[r²SCAN+rVV10] GaBNAs in P-6m2 (remark: doubtful: the gap is so narrow that the bands may be inverted): hole mass (harmonic mean over directions) = 0.190 m_e
[r²SCAN+rVV10] SnCO2Cl in C2/m: hole mass (harmonic mean over directions) = 1.018 m_e
[rVV10] BaO4Br2 in Ccce: hole mass (harmonic mean over directions) = 1.936 m_e, shear modulus (Hill average) = 13.67 GPa, Young's modulus (Hill average) = 35.41 GPa, Poisson's ratio (Hill average) = 0.296, longitudinal speed of sound in a polycrystal = 3.235 km/s
[r²SCAN] PbCd4TeSe4 in Cm (remark: doubtful: two programs disagree under PBEsol): hole mass (harmonic mean over directions) = 1.587 m_e
[mBJ] scandium indium aluminum nitride Sc2InAlN4 in P4mm: hole mass (harmonic mean over directions) = 0.664 m_e
[r²SCAN] ZnTiIrGa in F-43m: hole mass (harmonic mean over directions) = 0.485 m_e
[r²SCAN+rVV10] W3Te2S4 in P1: hole mass (harmonic mean over directions) = 0.926 m_e, highest zone-centre vibration of the computed cell = 405.1 cm⁻¹, energy of mixing from WS2 and WTe2 in the R3m structure = 14.29 meV/atom
[PBEsol] Cu2POF5 in Imm2 (remark: doubtful): hole mass (harmonic mean over directions) = 4.293 m_e
[optB88-vdW] KAuSeS in Pmc21: hole mass (harmonic mean over directions) = 1.745 m_e, energy of mixing from KAuSe2 and KAuS2 in the P4/mbm structure = 4.403 meV/atom
[LDA] yttrium aluminum gallium oxide Y2AlGaO6 in P21/c: hole mass (harmonic mean over directions) = 1.147 m_e
[PBEsol+U] zinc yttrium oxide ZnY2O4 in Cmcm: hole mass (harmonic mean over directions) = 1.200 m_e
[r²SCAN+D3(BJ)] Sn2PtS4Se2 in P3m1: hole mass (harmonic mean over directions) = 1.472 m_e
[r²SCAN] CsK2Ac3Te6 in C2/m: hole mass (harmonic mean over directions) = 0.526 m_e, highest zone-centre vibration of the computed cell = 122.8 cm⁻¹, energy of mixing from CsAcTe2 and KAcTe2 in the R-3m structure = 11.75 meV/atom
[PBEsol] SrMgAsH in P3m1 (remark: doubtful: it relaxed to a cell whose proportions differ from the given one's by over 8%): hole mass (harmonic mean over directions) = 0.325 m_e, shear modulus (Hill average) = 23.77 GPa, Young's modulus (Hill average) = 58.38 GPa, elastic constant C11 = 109.3 GPa, elastic constant C12 = 54.62 GPa
[LDA] magnesium tantalum vanadium arsenide Mg4TaVAs6 in Cm (remark: doubtful: the gap is so narrow that the bands may be inverted): hole mass (harmonic mean over directions) = 0.510 m_e
[r²SCAN] MgZn3Se2Te2 in P3m1: hole mass (harmonic mean over directions) = 0.339 m_e
[r²SCAN] SbCrF6 in R-3: hole mass (harmonic mean over directions) = 3.628 m_e, largest spin moment on one atom = 2.561 μB
[r²SCAN+D3(BJ)-ATM] Sr3CaBr8 in I4/mmm (remark: doubtful): hole mass (harmonic mean over directions) = 0.816 m_e
[vdW-DF3-opt2] arsenic sulfoiodide in C2/m: hole mass (harmonic mean over directions) = 0.488 m_e
[optB88-vdW] scandium thallium selenide ScTlSe2 in P63/mmc: hole mass (harmonic mean over directions) = 0.262 m_e
[r²SCAN-L] calcium pyrovanadate in C2/m (remark: doubtful): hole mass (harmonic mean over directions) = 3.984 m_e
[PBEsol] K2CaGe2S4 in C2/m (remark: doubtful): hole mass (harmonic mean over directions) = 0.541 m_e
[LDA] cadmium beryllium selenide CdBeSe2 in I-42d: hole mass (harmonic mean over directions) = 0.349 m_e
[TASK] Li2ZnGeTe4 in I-42m (remark: doubtful): hole mass (harmonic mean over directions) = 0.457 m_e
[r²SCAN+D3(BJ)] magnesium zinc cadmium selenide Mg2ZnCdSe4 in I-4: hole mass (harmonic mean over directions) = 0.429 m_e
[mTASK] lithium lanthanum lutetium telluride Li2LaLuTe4 in P2/m: hole mass (harmonic mean over directions) = 0.653 m_e
[TM] CaMgS2 in Cmcm (remark: doubtful): hole mass (harmonic mean over directions) = 0.546 m_e
[MS1] MgCd3TeS2Se in Pm: hole mass (harmonic mean over directions) = 0.451 m_e, energy of mixing from MgCd3S3Se and MgCd3Te3Se in the Pm structure = 24.69 meV/atom
[LDA] barium strontium tungsten oxide BaSrW2O8 in I-4 (remark: doubtful): hole mass (harmonic mean over directions) = 2.426 m_e
[r²SCAN+D3(BJ)-ATM] calcium bismuth tantalum oxide Ca2BiTaO6 in R-3: hole mass (harmonic mean over directions) = 0.569 m_e
[PBEsol+D3] MgGa2SnN4 in Pmm2 (remark: doubtful): hole mass (harmonic mean over directions) = 1.145 m_e
[r²SCAN+rVV10] YSc2In3Se6 in C2/m: hole mass (harmonic mean over directions) = 0.206 m_e